Calculated properties

formula & space group & system & theory & remark & result \\
\hline
bare TiN(100) surface & - & MoO2Cl2 adsorbed on a full inhibitor layer of aniline (bound by aniline → C6H6N* + ½ H2; 4.5 per nm²), less one molecule per cell,, 1.78 nm² supercell & transition-state theory on rev-vdW-DF2//r²SCAN+rVV10 & not checked against measurements; with estimated vibrations & activation energy of non-dissociative desorption at 400 °C (Arrhenius) 3.38 eV; log10 of the first-order rate constant for molecular desorption in s⁻¹ at 250 °C -13.5; log10 of the first-order rate constant for molecular desorption in s⁻¹ at 400 °C -6.2; log10 of the first-order rate constant for molecular desorption in s⁻¹ at 550 °C -1.6 \\
CH₃C(CH₂)N* → CH₃C(CH)N* + H* on W(110) & - & - & r²SCAN+rVV10//rev-vdW-DF2 & not checked against measurements & reaction energy relative to isolated adsorbed species, without coadsorbate interactions -0.64 eV \\
amorphous In-Ga-Zn oxide (In:Ga:Zn = 2:3:1) & - & O atom (bonded to 1 In, 1 Ga and 1 Zn; to 1 In and 2 Ga without the defect; 1.71 Å from the defect) at interstitial H (charge +1; as a hydroxyl; nearest metals Ga at 2.4 Å, In at 2.6 Å, In at 2.9 Å, Zn at 3.0 Å and Ga at 3.1 Å) & HSE06 on r²SCAN geometries & such values missed their lab check; a learned potential made the glass; includes a lasting rearrangement of the glass & oxygen-17 quadrupolar coupling C_Q 3.46 MHz \\
amorphous SiO₂ with 4.1×10¹⁴ OH/cm² & - & reaction [C2H3O2]* + Ru(dmpd)2 → dmpd* + [C2H3O2]Ru(dmpd) (Ru(dmpd)2 = bis(2,4-dimethylpentadienyl)ruthenium) at a full inhibitor layer of acetic acid (bound by AcOH + OH* → C2H3O2* + H2O; 3.4 per nm²), 1.45 nm² supercell & rev-vdW-DF2//r²SCAN+rVV10 & not checked against measurements; one patch of a glass that a learned potential made; the slab has a lower form & energy of the separated products relative to the separated reactants 1.70 eV \\
non-crystalline In–Ga–Zn oxide with [In]:[Ga]:[Zn] = 1:2:1 & - & O atom (neighbours Ga at 1.91 Å (which has 3 O), Zn at 1.97 Å (4 O), Zn at 2.04 Å (4 O), In at 2.47 Å (6 O); 3.07 Å from the defect) at an O vacancy (charge +1; the missing O was bonded to 1 In and 2 Ga; nearest metals Ga at 1.6 Å, Ga at 2.8 Å, In at 2.8 Å, In at 2.9 Å and Zn at 3.2 Å) & LAK on r²SCAN geometries & not checked against measurements; a learned potential made the glass; this form is never the stable one in HSE06 & ¹⁷O Fermi contact term -46.7 MHz; smallest-magnitude ¹⁷O A-tensor principal component -36.4 MHz; principal ¹⁷O hyperfine coupling constant of intermediate magnitude -36.7 MHz; ¹⁷O hyperfine principal value (largest in magnitude) -67.2 MHz \\
CoCp(CO)2 adsorbed on bare C54-TiSi2(001) & - & non-dissociative adsorption, θ = 0.64 nm⁻² & rev-vdW-DF2 & not checked against measurements; the thin slab distorts; the surface is metastable, as it has a lower form; at best metastable, as a reacted form is lower in r2SCAN+rVV10; a bond of the surface opens & adsorption energy E_ads (negative = exothermic) -3.05 eV \\
Al₃Sc & Pm3̄m, #221 & P bound to the Al vacancy & DFT (r2SCAN) & not checked against measurements & log10 of the vacancy concentration per host atom required to trap 50% of the P at 100 °C -41.7; log10 of the vacancy concentration per host atom required to trap 50% of the P at 400 °C -23.4; log10 of the vacancy concentration per host atom required to trap 50% of the P at 800 °C -15.0 \\
AlRu & Pm3̄m, #221 & Mg diffusion via vacancies, Al-site substitutional–vacancy pair, vacancy also on the Al site & PBEsol on r²SCAN geometries & not checked against measurements; a structure wasn't relaxed in its final electronic state; an upper bound; activation energies built on it missed their lab check & barrier to long-range 3D migration 3.43 eV; highest saddle-point energy for solute jumps, relative to the most stable solute–vacancy pair 3.23 eV \\
hydroxylated β-Ga₂O₃(010) surface with 5.8 terminal and 5.8 bridging OH groups per nm² & - & band of the Ga-O stretch of OH bonded to Ga (the highest in wavenumber of 3 such; 4 modes per cell), cell area 1.4 nm² & r²SCAN+rVV10 & noisy force constants & k∥ (Cartesian, interatomic, along the bond) 17.9 eV/Å²; fraction of the band's vibrational character from the assigned motion 73 % \\
Ru(0001) with adsorbed CCH₂CH₂CO & - & - & r²SCAN+rVV10//rev-vdW-DF2 & the same calculation in rev-vdW-DF2 missed its lab check & reaction energy to form it from the gases CH₄, H₂O and H₂ 3.20 eV \\
aqueous cleavage of the Si-Si bond of Si(OH)-Si across the dimer of a nine-atom cage cut from Si(100) and capped with H (a cluster model of silicon) by F⁻ & - & 3 additional explicit water molecules, 1 M etchant, associative mechanism & ωB97M-V/C-PCM//B3LYP-D4 & this method missed its lab check; the change with temperature is unreliable & log10 k (Eyring, per bond, k in s⁻¹, 80 °C, 1 M etchant) 1.0 \\
a parallel bilayer of HfSe2 on GaSe with its upper layer shifted 5/6 of the cell's long diagonal from AbbA AbC stacking & - & sites lettered from the bottom, anions in capitals, strained to a common lattice, AbbA BcA is at 1/3 & r²SCAN+rVV10 & not checked against measurements & ΔE_stack (reference: AbbA BcA) 48.13 meV per unit cell; interlayer distance between facing atomic planes 3.582 angstrom; change in electrostatic potential from the bottom vacuum to the top vacuum -69.2 mV \\
gaseous ZnH(OEt) & - & name: ethoxohydridozinc & ωB97M-V//ωB97X-D3(BJ) & - & proportion of O 2p character in the vertically ionised molecular orbital 74 %; proportion of H 1s character in the vertically ionised molecular orbital 16 %; proportion of C 2p character in the vertically ionised molecular orbital 5 %; RMS radius of the vertically ionized orbital 1.3 angstrom \\
Hf₀.₅Zr₀.₅O₂ in the tetragonal P42/nmc structure with Y replacing 6.25% of the cations, charge-balanced by vacancies on 1.56% of the O sites & - & film constrained in plane to the (111) net of the polar phase, biaxially strained by -2%, own lowest-energy orientation, alloy modeled by one Hf₁₅Zr₁₅Y₂O₆₃ SQS & r²SCAN+rVV10 & the tetragonal cell is distorted, and is tetragonal only on average & effective CN of Y 7.6; mean bond length at Y sites 2.310 angstrom; effective CN of Hf 6.6; mean bond length at Hf sites 2.126 angstrom; effective CN of Zr 6.7; mean bond length at Zr sites 2.153 angstrom \\
clean Mo(110) single-crystal surface & - & ordered monolayer of the phosphonic acid C6H6F9O3P (R-PO(OH)2 → RPO3H* + ½ H2, R = 1H,1H,2H,2H-perfluorohexyl), Γ = 3.58 molecules nm⁻², 1/cell & rev-vdW-DF2 & this kind of calculation missed its lab check & monolayer thickness (top atom of the uncoated surface to top atom of the molecules, excluding H) 10.6 angstrom \\
Cl_O in amorphous In-Ga-Zn-O (In:Ga:Zn = 1:3:2) & - & O site with d(O–Ga) = 1.84, 2.01 Å and d(O–Zn) = 1.98, 2.16 Å in the defect-free cell, εF at CBM, μ = ½E(Cl₂) and ½E(O₂) & HSE06 (relaxed in HSE06) & a learned potential made the glass; not checked against measurements; one site in one model; a lower form of another sort isn't counted & defect formation energy, q = +1 3.15 eV \\
wurtzite Al0.75Sc0.25N with Y on 16.7% of the cation sites & - & (0001) film at +1% biaxial strain, one quasi-random Al28Sc12Y8N48 cell, uniform polarization reversal through the layered hexagonal structure & HSE06 on r²SCAN+rVV10 geometries & - & theoretical energy band gap (at the transition state) 2.4 eV \\
gas-phase reaction SiCl3(OMe) → SiCl3 + OMe & - & - & ωB97M(2)//PBE0-D3(BJ) & not checked against measurements & DH_298 (bond dissociation enthalpy) 493.9 kJ/mol \\
4H-CSi & - & O_{C}–O_{C}, 4H polytype, charge -1, spin 1/2, on the hexagonal site of C and the hexagonal site of C, about C1 symmetry, nucleus: Si with 1 O at 1.67 Å, 2 C at 1.87 to 1.88 Å and 1 Si at 2.35 Å, 2.92 Å from the atom with the most spin & r²SCAN on HSE06 geometries & - & local spin population from Voronoi analysis 0.054 electrons \\
one F atom replacing one O atom in a-InGaZnO₄ cooled at a rate of 3 K ps⁻¹ & - & where the host O had bonds of 1.97 Å to Zn and 2.10, 2.27 and 2.45 Å to In, Fermi level at the bottom of the conduction band, with respect to 1/2 F₂ and 1/2 O₂ & HSE06 (relaxed in HSE06) & a learned potential made the glass; not checked against measurements; one site in one model; includes a lasting rearrangement of the glass & defect formation energy, q = -1 -0.31 eV \\
dissociative electron attachment to gas-phase AsCl₂(SH) forming SH⁻ and AsCl₂ & - & - & r²SCAN-D4//ωB97X-D3(BJ) & not checked against measurements & thermochemical threshold Eth(0 K) 0.24 eV \\
the reaction cyclo[CCHCHCHCHCH]* + O* → cyclo[CCCHCHCHCH]* + OH* on Ir(211) & - & - & harmonic transition-state theory on r²SCAN+rVV10//rev-vdW-DF2 & the same calculation in rev-vdW-DF2 missed its lab check on barriers & log10 of the forward rate constant in site⁻¹ s⁻¹ at 200 °C and unit coverages -5.3; log10 of the forward rate constant in site⁻¹ s⁻¹ at 300 °C and unit coverages -2.1; log10 of the forward rate constant in site⁻¹ s⁻¹ at 400 °C and unit coverages 0.2; 300 °C reverse rate constant per site at unit coverages, log10(k/s⁻¹) 0.9 \\
gaseous ZrCl3(OAc) & - & name: (acetato)trichlorozirconium & ωB97M-V//ωB97X-D3(BJ) & - & Zr(4d) character of the attached electron's orbital at the anion's equilibrium geometry 73 %; Cl(3p) character of the attached electron's orbital at the anion's equilibrium geometry 9 %; Zr(5s) character of the attached electron's orbital at the anion's equilibrium geometry 6 %; C(2p) character of the attached electron's orbital at the anion's equilibrium geometry 4 %; added-electron orbital character not attributable to occupied free-atom shells (geometry-optimized anion) 8 %; root-mean-square (RMS) radius of the orbital occupied by the extra electron in the geometry-optimized anion 1.7 angstrom \\
BN & F-43m & vacancy of B next to a vacancy of N, charge +2, spin 1, about C3v symmetry, nucleus: B with 4 N at 1.56 to 1.57 Å, 2.9 Å from the atom with the most spin, mean of 3 alike & hybrid DFT (HSE06) & - & boron-11 quadrupole coupling constant (QCC) 0.09 MHz; local spin population from Voronoi analysis -0.002 electrons; p-projected spin magnetization within the atom's PAW sphere -0.001 electrons \\